Formula & Space group & System & Theory & Remark & Result \\
\hline
Fe$_{2}$S$_{3}$ & C2/m & - & hybrid DFT (HSE06) & doubtful: the cell isn't fully relaxed & density of states N(E) averaged over approximately E$_{F}$ ± 0.2 eV 0.168 states/eV per atom; spin polarisation near the Fermi level 100 %; largest local spin magnetic moment μ$_{spin}$ 3.508 μ_B \\
In3As2Sb & Immm & +2% biaxial strain in the (001) plane & hybrid DFT (HSE06) & - & density of states N(E) averaged over approximately E$_{F}$ ± 0.2 eV 0.507 states/eV per atom; E(ε) − E(0) 5.445 meV/atom; average in-plane normal stress (+ tensile, − compressive) 1.553 GPa \\
CoRuMo & P6$_{3}$/mmc & lattice fixed to that of TaRuCo & LAK & doubtful: the average over energy may be far from the value at the Fermi level itself, and can even change the other way & density of states N(E) averaged over approximately E$_{F}$ ± 0.2 eV 0.680 states/eV per atom \\
Mo$_{3}$Zr & Fm$\bar{3}$m & lattice fixed to that of TiMo$_{3}$ & DFT-PBEsol & - & density of states N(E) averaged over approximately E$_{F}$ ± 0.2 eV 0.718 states/eV per atom; average electron speed at the Fermi level 6.774 10⁵ m/s; isotropic shear modulus μ (Hill approximation) 101.3 GPa; VRH Young's modulus 272.9 GPa; second-order elastic constant C$_{11}$ 485.5 GPa; second-order elastic constant C$_{12}$ 201.4 GPa \\
Ir$_{3}$MoTi$_{4}$ & I4/mmm & lattice fixed to that of Hf$_{4}$MoIr$_{3}$ & PBEsol+SOC & - & density of states N(E) averaged over approximately E$_{F}$ ± 0.2 eV 0.602 states/eV per atom \\
PtNi$_{3}$V$_{6}$ & Amm2 & - & OFR2 & - & density of states N(E) averaged over approximately E$_{F}$ ± 0.2 eV 0.962 states/eV per atom \\
BiScIn & P4/nmm & lattice fixed to that of MgScBi & DFT (r2SCAN) & - & density of states N(E) averaged over approximately E$_{F}$ ± 0.2 eV 0.776 states/eV per atom \\
ZnIrCrTi & F$\bar{4}$3m & uniaxial [001] strain of -1% & optB88-vdW & - & density of states N(E) averaged over approximately E$_{F}$ ± 0.2 eV 0.256 states/eV per atom; average electron speed at the Fermi level 2.256 10⁵ m/s; spin polarisation near the Fermi level -67.28 %; largest local spin magnetic moment μ$_{spin}$ 2.776 μ_B \\
SnAuAg & F$\bar{4}$3m & - & M06-SX & - & density of states N(E) averaged over approximately E$_{F}$ ± 0.2 eV 0.304 states/eV per atom; average electron speed at the Fermi level 13.83 10⁵ m/s \\
Mn3CoPtNi & P4mm & - & DFT (LDA) & - & density of states N(E) averaged over approximately E$_{F}$ ± 0.2 eV 0.784 states/eV per atom; spin polarisation near the Fermi level 13.56 %; largest local spin magnetic moment μ$_{spin}$ 3.628 μ_B \\
AuNi$_{3}$Hf$_{4}$ & Pm & - & HISS & - & density of states N(E) averaged over approximately E$_{F}$ ± 0.2 eV 0.409 states/eV per atom \\
Ni$_{2}$ZrAs$_{2}$ & I4/mmm & - & rSCAN & - & density of states N(E) averaged over approximately E$_{F}$ ± 0.2 eV 0.499 states/eV per atom \\
Si$_{2}$Ge & P6$_{3}$/mmc & lattice fixed to that of Ni$_{2}$Ge & DFT (r2SCAN) & - & density of states N(E) averaged over approximately E$_{F}$ ± 0.2 eV 0.374 states/eV per atom \\
Pd$_{5}$TaSi & P4/mmm & - & LDA+SOC & - & density of states N(E) averaged over approximately E$_{F}$ ± 0.2 eV 0.734 states/eV per atom \\
NbGeO4 & Cmmm & -2% biaxial strain in the (001) plane & DFT (r2SCAN) & - & density of states N(E) averaged over approximately E$_{F}$ ± 0.2 eV 0.226 states/eV per atom; E(ε) − E(0) 13.02 meV/atom; average in-plane normal stress (+ tensile, − compressive) -9.733 GPa \\
Au$_{2}$Ni & Cmmm & - & LDA (VWN) & - & density of states N(E) averaged over approximately E$_{F}$ ± 0.2 eV 1.083 states/eV per atom \\
Cd$_{4}$Pd$_{2}$CaSrSi$_{2}$ & C2 & - & r²SCAN+SOC & - & density of states N(E) averaged over approximately E$_{F}$ ± 0.2 eV 0.473 states/eV per atom \\
BiHf$_{2}$Sb$_{3}$ & Fmm2 & - & DFT (r2SCAN) & - & density of states N(E) averaged over approximately E$_{F}$ ± 0.2 eV 0.233 states/eV per atom \\
Al$_{3}$Pd$_{4}$La$_{2}$Si & P$\bar{4}$m2 & - & HISS & doubtful & density of states N(E) averaged over approximately E$_{F}$ ± 0.2 eV 0.447 states/eV per atom \\
Cu$_{3}$Pt & P4/nmm & biaxial ε$_{∥}$ = +1.2%, (001) plane & DFT (LDA) & - & density of states N(E) averaged over approximately E$_{F}$ ± 0.2 eV 0.505 states/eV per atom \\
Mg4RhPd2Ag & R-3m & - & optB88-vdW & - & density of states N(E) averaged over approximately E$_{F}$ ± 0.2 eV 0.418 states/eV per atom \\
Pd$_{3}$Ir$_{2}$Fe$_{2}$ & R3m & - & hybrid DFT (HSE06) & - & density of states N(E) averaged over approximately E$_{F}$ ± 0.2 eV 0.492 states/eV per atom; spin polarisation near the Fermi level -40.14 %; largest local spin magnetic moment μ$_{spin}$ 3.509 μ_B \\
NbTaCN & R$\bar{3}$m & uniaxial [0001] strain of +3.6% & AM05 & - & density of states N(E) averaged over approximately E$_{F}$ ± 0.2 eV 0.287 states/eV per atom \\
Cu$_{8}$Pt & I4/mmm & - & DFT (LDA) & - & density of states N(E) averaged over approximately E$_{F}$ ± 0.2 eV 0.289 states/eV per atom \\
beta-SrSi$_{2}$ & I4$_{1}$/amd & - & hybrid DFT (HSE06) & - & density of states N(E) averaged over approximately E$_{F}$ ± 0.2 eV 0.259 states/eV per atom \\
IrGe2 & Fm-3m & - & DFT-PBEsol & - & density of states N(E) averaged over approximately E$_{F}$ ± 0.2 eV 0.408 states/eV per atom; average electron speed at the Fermi level 7.216 10⁵ m/s; isotropic shear modulus μ (Hill approximation) 25.96 GPa; VRH Young's modulus 73.86 GPa; second-order elastic constant C$_{11}$ 189.3 GPa; second-order elastic constant C$_{12}$ 144.1 GPa \\
Hg$_{2}$PdTi & P4/mmm & - & TPSS & not the ground state & density of states N(E) averaged over approximately E$_{F}$ ± 0.2 eV 0.961 states/eV per atom; spin polarisation near the Fermi level 31.09 %; largest local spin magnetic moment μ$_{spin}$ 1.142 μ_B \\
Al$_{6}$CuNiPt$_{2}$ & Amm2 & - & hybrid DFT (HSE06) & - & density of states N(E) averaged over approximately E$_{F}$ ± 0.2 eV 0.175 states/eV per atom \\
Pd$_{6}$TiY & Pmm2 & - & DFT (r2SCAN) & - & density of states N(E) averaged over approximately E$_{F}$ ± 0.2 eV 0.375 states/eV per atom \\
Ti$_{3}$Sc$_{2}$N$_{4}$ & P$\bar{3}$m1 & biaxial ε$_{∥}$ = +2%, (0001) plane & DFT (r2SCAN) & - & density of states N(E) averaged over approximately E$_{F}$ ± 0.2 eV 0.414 states/eV per atom; E(ε) − E(0) 12.94 meV/atom; average in-plane normal stress (+ tensile, − compressive) 9.337 GPa \\
Zn$_{2}$GeVAs$_{4}$ & I$\bar{4}$2m & lattice fixed to that of Zn$_{2}$GeSiAs$_{4}$ & DFT-PBEsol & - & density of states N(E) averaged over approximately E$_{F}$ ± 0.2 eV 0.280 states/eV per atom; spin polarisation near the Fermi level 80.89 %; largest local spin magnetic moment μ$_{spin}$ 1.014 μ_B \\
Al$_{5}$Pt$_{2}$Nb & I4/mmm & - & hybrid DFT (HSE06) & - & density of states N(E) averaged over approximately E$_{F}$ ± 0.2 eV 0.360 states/eV per atom; isotropic shear modulus μ (Hill approximation) 70.18 GPa; VRH Young's modulus 181.0 GPa; second-order elastic constant C$_{11}$ 229.2 GPa; second-order elastic constant C$_{12}$ 76.41 GPa; second-order elastic constant C$_{13}$ 111.0 GPa \\